1. alpha-Al2O3 (R-3c), C on O's site next to a vacancy of O, charge 0, atom: Al with 4 O at 1.80 to 2.15 Å and 1 C at 1.87 Å, 1.9 Å from the defect: r2SCAN Bader charge of Al (ground state) 2.42 e, change in the Bader charge of Al (from the perfect crystal) -0.09 e
2. amorphous SiO2 with 4.1 OH/nm², trichloro(cyclopentadienyl)hafnium adsorbed, 1.45 nm² of surface per supercell: HSE06-D3(BJ)//r²SCAN+rVV10 (remark: not checked against measurements; one patch of a glass that a learned potential made; the slab has a lower form) molecular adsorption energy (negative if bound) -1.18 eV
3. reaction [Fe(H2O)6]²⁺ + C5H7O2⁻ ⇌ [Fe(C5H7O2)(H2O)4]⁺ + 2 H2O in aqueous solution, ligand, in any protonation state: acetylacetonate: ωB97M-V/SMD//B3LYP-D4 with 12 explicit outer waters (remark: this method missed its lab check; the method's mean absolute error on like measurements is 1.8 log units) log10 of the binding constant at 25 °C 9.5, standard Gibbs energy of reaction at 25 °C -54.0 kJ/mol
4. gas-phase EI fragmentation pathway Ge(NH2)2 + e⁻ → [Ge(NH2)]⁺ + NH2 + 2e⁻: B2GP-PLYP-D3(BJ)//ωB97X-D3(BJ) (remark: not checked against measurements) thermochemical threshold energy at 0 K 10.39 eV
5. bare Ru(0001), reaction MoCl5 → MoCl5* (between the inhibitors) at a full inhibitor layer of ethanol (bound by EtOH → C2H5O* + ½ H2; 5.7 per nm²), 1.57 nm² cell: rev-vdW-DF2//r²SCAN+rVV10 (remark: not checked against measurements; the inhibitors move aside, over an unknown barrier) reaction energy (from the separated reactants to the adsorbed products) -2.26 eV
6. gas-phase dissociative electron attachment e⁻ + GeMe2Br2 → GeMe2Br⁻ + Br: PBE0-D3(BJ)//ωB97X-D3(BJ) (remark: not checked against measurements) thermochemical threshold energy at 0 K 1.62 eV
7. amorphous Ga-Zn-O with Ga:Zn = 1:2, Zn atom (neighbours O at 1.91, 1.92 and 1.95 Å; H at 1.66 Å; nearest metal Zn at 2.81 Å; 1.66 Å from the defect) at an O vacancy holding two H (charge 0; as two H on metals; the missing O was bonded to 2 Ga and 1 Zn; nearest metals Ga at 1.8 Å, Zn at 2.0 Å, Zn at 2.5 Å, Zn at 2.6 Å and Zn at 3.5 Å): r2SCAN (remark: such values missed their lab check; a learned potential made the glass; includes a lasting rearrangement of the glass) quadrupole coupling C_Q of ⁶⁷Zn 13.6 MHz, field-gradient asymmetry η 0.40
8. amorphous Ga-Zn-O with Ga:Zn = 2:1, O atom (bonded to 1 Ga and 2 Zn at 1.81 to 2.06 Å), pristine, quenched model 2: r2SCAN (remark: such values missed their lab check; a learned potential made the glass) quadrupole coupling C_Q of ¹⁷O 5.12 MHz, field-gradient asymmetry η 0.28
9. gaseous IrCp(NCMe)⁺, doublet, cation of: (acetonitrile)(cyclopentadienyl)iridium: ωB97X-D3(BJ) zero-point energy 3.593 eV
10. gas-phase oxidative addition Ir(MeCp) + CH4 → IrH(MeCp)(CH3): ωB97M-V//ωB97X-D3(BJ) (remark: this method missed its lab check on activation energies; DFT didn't confirm the whole path; strong spin-orbit coupling is left out) transition-state enthalpy at 298 K (relative to the separated reactants, triplet path, step 2 of 2) -63.5 kJ/mol
11. the reaction CH3Cl* → CH3* + Cl* on Si-terminated hexagonal MoSi2(10-11): RPBE//rev-vdW-DF2 (remark: not checked against measurements) reaction energy (each species adsorbed separately) -1.55 eV
12. amorphous In-Ga-Zn-O (In:Ga:Zn = 5:1:6), O atom (neighbours Zn at 1.93 Å (which has 3 O), Zn at 2.03 Å (4 O), In at 2.06 Å (4 O), Zn at 2.15 Å (4 O); 2.59 Å from the defect) at interstitial H (charge -1; as H on metal; nearest metals Zn at 1.7 Å, Zn at 1.7 Å, Zn at 1.8 Å, In at 2.9 Å and Zn at 3.3 Å): r²SCAN ΔSCF (remark: not checked against measurements; a learned potential made the glass; usually not the lowest form at this charge; includes a lasting rearrangement of the glass; without the cell's charged background, about 0.2 eV higher per unit of positive charge) core-level O 1s binding-energy shift (relative to its element's mean in the defect-free film) 0.22 eV
13. removal of one fluorine atom from an isolated ZrF3(NH2) molecule to leave ZrF2(NH2): ωB97M-V//ωB97X-D3(BJ) (remark: not checked against measurements) bond dissociation energy at 0 K 6.68 eV
14. clean (100) surface of TiN, reaction [C2H5S]* + Ru(tmm)(CO)3 → [C2H5S]Ru(tmm)(CO)2* + CO (Ru(tmm)(CO)3 = tricarbonyl(trimethylenemethane)ruthenium) at a full inhibitor layer of ethanethiol (bound by EtSH → C2H5S* + ½ H2; 5.0 per nm²), less one molecule per cell,, 1.78 nm² of surface per supercell: r²SCAN+rVV10 (remark: an unconfirmed saddle) Bader charge of the reacting S atom at the transition state -0.49 e, Bader charge of the reacting Ru atom at the transition state 0.87 e, Bader charge of the reacting C atom at the transition state 1.12 e
15. zinc- and germanium-codoped wurtzite GaN, with 16.7% and 16.7% of cation sites occupied, respectively, relaxed lattice parameters and positions (zero stress), one Ga32Zn8Ge8N48 SQS, no configurational averaging: PBEsol (remark: not checked against measurements) static permittivity perpendicular to c (at fixed strain) 10.89, static permittivity along c (at fixed strain) 11.94
16. gas-phase reaction TaCl → Ta + Cl: PBE0-D3(BJ) (remark: spin-orbit coupling is treated only roughly; a ground state's spin is unsure) Ta-Cl distance to the leaving ligand in the reactant 2.248 Å, total Wiberg-Mayer bond order to the leaving ligand 1.18, relaxed force constant of the bond that breaks 271 N/m, Bader charge on the leaving ligand in the reactant -0.60 e, electronic dissociation energy to unrelaxed fragments 428 kJ/mol